DFT results

compound	space group	system	method	remark	result	observed
ordered SnSe₁.₅Te₀.₅	-	ultrathin sheet	PBEsol	doubtful	electron work function 5.33 eV	-
Nb₃MoS₈	Cm	-	PBE+D3(BJ)	-	smallest first-neighbour distance of niobium 2.414 Å; maximum distance from Nb to its first-shell neighbors 2.481 Å	-
Mo₃Al	Fm3̄m	in the Cu₃Al lattice	AM05	-	calculated band gap 0.00 eV	unstrained Mo3Al (A15, Pm-3n): band gap 0 eV (a metal, no gap)
CrTiNbN3	P-3m1	+3.6% uniaxial strain along [0001]	PBEsol	doubtful	strain energy 9.683 meV atom⁻¹	-
B1 ZrC	-	uniaxially strained by +3% along [001]	r²SCAN	-	calculated band gap 0.00 eV	-
t-Se	-	(0001) plane strained biaxially by -2.4%	r2SCAN+rVV10	-	lowest zone-center optical phonon frequency (negative if imaginary) 116.0 cm^-1	-
ordered Mg₀.₅Zn₀.₅F₂	I4₁/amd	at 2.5 GPa	PBE	doubtful	hole conductivity effective mass (directional harmonic mean) 2.442 m0	-
Al₂InGa₃As₆	P31m	(0001) plane strained biaxially by +0.8%	PBEsol	-	volume per atom 23.8 Å3/atom	-